bixbyite indium oxide [Ia3̄], Si_In–N_O center, most favourable atomic arrangement for each defect charge | HSE06 hybrid DFT (remark: not checked against measurements) | lowest principal elastic dipole moment at charge +4 and E_F = E_v (positive sign: defect expands the lattice) 4.9 eV | intermediate principal value of the elastic dipole tensor (positive = expansive) for charge state +4, Fermi level at the VBM 9.8 eV | maximum eigenvalue of the elastic dipole tensor P_ij for q = +4 and E_F = E_VBM (positive = expansive) 18.5 eV
cubic yttrium oxide, Oᵢ–Zr_Y center, most favourable atomic arrangement for each defect charge | DD-r2SCAN (remark: not checked against measurements) | lowest principal elastic dipole moment at charge -1 and E_F = E_v (positive sign: defect expands the lattice) -2.5 eV | intermediate principal value of the elastic dipole tensor (positive = expansive) for charge state -1, Fermi level at the VBM 0.8 eV | maximum eigenvalue of the elastic dipole tensor P_ij for q = -1 and E_F = E_VBM (positive = expansive) 3.2 eV
c-boron arsenide, Cr_B center, most favourable atomic arrangement for each defect charge | HSE06 hybrid DFT (remark: not checked against measurements) | lowest eigenvalue of the elastic dipole tensor in charge state 0 (positive for lattice expansion) 9.7 eV | second-largest principal component of the elastic dipole tensor for charge state 0 (positive if the defect expands the lattice) 10.8 eV | elastic dipole tensor, max. principal value (q = 0, > 0 for expansion) 23.3 eV
monoclinic gallium oxide, Fe_Ga–C_O center, most favourable atomic arrangement for each defect charge | r2SCAN meta-GGA (remark: the supercell may bias an open shell's anisotropy; not checked against measurements) | lowest principal elastic dipole moment at charge -1 and E_F = E_v (positive sign: defect expands the lattice) 4.0 eV | intermediate principal value of the elastic dipole tensor (positive = expansive) for charge state -1, Fermi level at the VBM 8.6 eV | maximum eigenvalue of the elastic dipole tensor P_ij for q = -1 and E_F = E_VBM (positive = expansive) 10.6 eV
calcium fluoride [Fm3̄m], v_Ca–Be_Ca center, ground-state configuration along the migration path | DFT (PBEsol) (remark: not checked against measurements) | lowest principal elastic dipole moment at charge -2 and E_F = E_v (positive sign: defect expands the lattice) 6.0 eV | intermediate principal value of the elastic dipole tensor (positive = expansive) for charge state -2, Fermi level at the VBM 7.6 eV | maximum eigenvalue of the elastic dipole tensor P_ij for q = -2 and E_F = E_VBM (positive = expansive) 11.9 eV
baddeleyite (zirconia), La_Zr–C_O center, most favourable atomic arrangement for each defect charge | HSE06 hybrid DFT (remark: the supercell may bias an open shell's anisotropy; not checked against measurements) | lowest eigenvalue of the elastic dipole tensor in charge state 0 (positive for lattice expansion) 17.7 eV | second-largest principal component of the elastic dipole tensor for charge state 0 (positive if the defect expands the lattice) 24.8 eV | elastic dipole tensor, max. principal value (q = 0, > 0 for expansion) 31.8 eV
4H-silicon carbide, substitutional vanadium on the Si site complexed with substitutional As on the Si site, most favourable atomic arrangement for each defect charge | DD-r2SCAN (remark: not checked against measurements) | lowest eigenvalue of the elastic dipole tensor in charge state 0 (positive for lattice expansion) 9.3 eV | second-largest principal component of the elastic dipole tensor for charge state 0 (positive if the defect expands the lattice) 12.8 eV | elastic dipole tensor, max. principal value (q = 0, > 0 for expansion) 13.0 eV
m-hafnium oxide, Y_Hf–S_O center, most favourable atomic arrangement for each defect charge | r2SCAN meta-GGA (remark: not checked against measurements) | lowest principal elastic dipole moment at charge -1 and E_F = E_v (positive sign: defect expands the lattice) 3.3 eV | intermediate principal value of the elastic dipole tensor (positive = expansive) for charge state -1, Fermi level at the VBM 18.3 eV | maximum eigenvalue of the elastic dipole tensor P_ij for q = -1 and E_F = E_VBM (positive = expansive) 31.2 eV
zinc-blende GaAs [F-43m], Mo on Ga's site, in its lowest form at each charge | DD-r2SCAN (remark: the spin is unsure) | lowest eigenvalue of the elastic dipole tensor in charge state 0 (positive for lattice expansion) 1.0 eV | second-largest principal component of the elastic dipole tensor for charge state 0 (positive if the defect expands the lattice) 1.0 eV | elastic dipole tensor, max. principal value (q = 0, > 0 for expansion) 2.3 eV
low quartz (silica), Cuᵢ–C_O center, most favourable atomic arrangement for each defect charge | DD-r2SCAN (remark: the spin is unsure; the supercell may bias an open shell's anisotropy; not checked against measurements) | lowest principal elastic dipole moment at charge +1 and E_F = E_v (positive sign: defect expands the lattice) 1.4 eV | intermediate principal value of the elastic dipole tensor (positive = expansive) for charge state +1, Fermi level at the VBM 2.0 eV | maximum eigenvalue of the elastic dipole tensor P_ij for q = +1 and E_F = E_VBM (positive = expansive) 8.5 eV
hafnon (hafnium silicate), Nᵢ center, ground-state configuration along the migration path | HSE06 hybrid DFT (remark: not checked against measurements) | lowest principal elastic dipole moment at charge +3 and E_F = E_v (positive sign: defect expands the lattice) 2.1 eV | intermediate principal value of the elastic dipole tensor (positive = expansive) for charge state +3, Fermi level at the VBM 14.7 eV | maximum eigenvalue of the elastic dipole tensor P_ij for q = +3 and E_F = E_VBM (positive = expansive) 20.8 eV
wurtzite zinc oxide [P6₃mc], Na_Zn–Ag_Zn center, most favourable atomic arrangement for each defect charge | r2SCAN meta-GGA (remark: not checked against measurements) | lowest principal elastic dipole moment at charge -1 and E_F = E_v (positive sign: defect expands the lattice) 7.0 eV | intermediate principal value of the elastic dipole tensor (positive = expansive) for charge state -1, Fermi level at the VBM 9.2 eV | maximum eigenvalue of the elastic dipole tensor P_ij for q = -1 and E_F = E_VBM (positive = expansive) 11.6 eV
rhombohedral LaAlO3, Bi replacing Al, global-minimum configuration found for each charge state | r2SCAN meta-GGA (remark: rough, as the host's stress is far from linear; not checked against measurements) | lowest principal elastic dipole moment at charge +2 and E_F = E_v (positive sign: defect expands the lattice) 22.8 eV | intermediate principal value of the elastic dipole tensor (positive = expansive) for charge state +2, Fermi level at the VBM 26.3 eV | maximum eigenvalue of the elastic dipole tensor P_ij for q = +2 and E_F = E_VBM (positive = expansive) 26.3 eV
diamond cubic Si [Fd-3m], Sb on Si's site next to Zn on Si's site, in its lowest form at each charge | DD-r2SCAN | lowest principal elastic dipole moment at charge -1 and E_F = E_v (positive sign: defect expands the lattice) 7.1 eV | intermediate principal value of the elastic dipole tensor (positive = expansive) for charge state -1, Fermi level at the VBM 8.0 eV | maximum eigenvalue of the elastic dipole tensor P_ij for q = -1 and E_F = E_VBM (positive = expansive) 8.0 eV
HfZrO4 [Pc], Mg on Hf's site next to Ta on Hf's site, an ordered alloy, in its lowest form at each charge | HSE06 hybrid DFT (remark: the supercell may bias an open shell's anisotropy; not checked against measurements) | lowest eigenvalue of the elastic dipole tensor in charge state 0 (positive for lattice expansion) -5.4 eV | second-largest principal component of the elastic dipole tensor for charge state 0 (positive if the defect expands the lattice) -3.0 eV | elastic dipole tensor, max. principal value (q = 0, > 0 for expansion) -0.6 eV
rutile tin dioxide [P4₂/mnm], Mnᵢ center, ground-state configuration along the migration path | r2SCAN meta-GGA (remark: the supercell may bias an open shell's anisotropy; not checked against measurements) | lowest principal elastic dipole moment at charge +2 and E_F = E_v (positive sign: defect expands the lattice) 10.4 eV | intermediate principal value of the elastic dipole tensor (positive = expansive) for charge state +2, Fermi level at the VBM 14.4 eV | maximum eigenvalue of the elastic dipole tensor P_ij for q = +2 and E_F = E_VBM (positive = expansive) 19.5 eV
sinoite (disilicon dinitride oxide), v_O–C_N center, most favourable atomic arrangement for each defect charge | r2SCAN meta-GGA (remark: the supercell may bias an open shell's anisotropy; not checked against measurements) | lowest eigenvalue of the elastic dipole tensor in charge state 0 (positive for lattice expansion) -14.5 eV | second-largest principal component of the elastic dipole tensor for charge state 0 (positive if the defect expands the lattice) -1.2 eV | elastic dipole tensor, max. principal value (q = 0, > 0 for expansion) 3.5 eV
ZrSiO4 [I41/amd], F on O's site next to P on Si's site, in its lowest form at each charge | HSE06 hybrid DFT (remark: the pair may not be bound; not checked against measurements) | lowest principal elastic dipole moment at charge +2 and E_F = E_v (positive sign: defect expands the lattice) -0.2 eV | intermediate principal value of the elastic dipole tensor (positive = expansive) for charge state +2, Fermi level at the VBM 1.2 eV | maximum eigenvalue of the elastic dipole tensor P_ij for q = +2 and E_F = E_VBM (positive = expansive) 5.1 eV
sapphire (alumina), N_O–Ga_Al center, most favourable atomic arrangement for each defect charge | r2SCAN meta-GGA (remark: not checked against measurements) | lowest principal elastic dipole moment at charge -1 and E_F = E_v (positive sign: defect expands the lattice) 3.0 eV | intermediate principal value of the elastic dipole tensor (positive = expansive) for charge state -1, Fermi level at the VBM 12.3 eV | maximum eigenvalue of the elastic dipole tensor P_ij for q = -1 and E_F = E_VBM (positive = expansive) 13.9 eV
zincblende indium phosphide [F4̄3m], Pt_In center, most favourable atomic arrangement for each defect charge | DD-r2SCAN (remark: the spin is unsure) | lowest principal elastic dipole moment at charge +1 and E_F = E_v (positive sign: defect expands the lattice) -8.9 eV | intermediate principal value of the elastic dipole tensor (positive = expansive) for charge state +1, Fermi level at the VBM -4.1 eV | maximum eigenvalue of the elastic dipole tensor P_ij for q = +1 and E_F = E_VBM (positive = expansive) -4.1 eV
germanium-I, S_Ge–P_Ge center, most favourable atomic arrangement for each defect charge | HSE06 hybrid DFT | lowest principal elastic dipole moment at charge +1 and E_F = E_v (positive sign: defect expands the lattice) -5.8 eV | intermediate principal value of the elastic dipole tensor (positive = expansive) for charge state +1, Fermi level at the VBM -5.8 eV | maximum eigenvalue of the elastic dipole tensor P_ij for q = +1 and E_F = E_VBM (positive = expansive) 12.2 eV
zinc-blende ZnS [F-43m], Na on Zn's site next to a vacancy of Zn, in its lowest form at each charge | DD-r2SCAN (remark: not checked against measurements) | lowest principal elastic dipole moment at charge -1 and E_F = E_v (positive sign: defect expands the lattice) -5.8 eV | intermediate principal value of the elastic dipole tensor (positive = expansive) for charge state -1, Fermi level at the VBM 4.5 eV | maximum eigenvalue of the elastic dipole tensor P_ij for q = -1 and E_F = E_VBM (positive = expansive) 6.4 eV
cubic boron nitride, S_N–S_N center, most favourable atomic arrangement for each defect charge | DD-r2SCAN (remark: the pair may not be bound; not checked against measurements) | lowest principal elastic dipole moment at charge +2 and E_F = E_v (positive sign: defect expands the lattice) 46.5 eV | intermediate principal value of the elastic dipole tensor (positive = expansive) for charge state +2, Fermi level at the VBM 48.5 eV | maximum eigenvalue of the elastic dipole tensor P_ij for q = +2 and E_F = E_VBM (positive = expansive) 49.5 eV
zinc-blende AlAs [F-43m], O on As's site next to Si on Al's site, in its lowest form at each charge | r2SCAN meta-GGA (remark: the pair may not be bound; not checked against measurements) | lowest principal elastic dipole moment at charge +2 and E_F = E_v (positive sign: defect expands the lattice) -10.8 eV | intermediate principal value of the elastic dipole tensor (positive = expansive) for charge state +2, Fermi level at the VBM 0.0 eV | maximum eigenvalue of the elastic dipole tensor P_ij for q = +2 and E_F = E_VBM (positive = expansive) 0.9 eV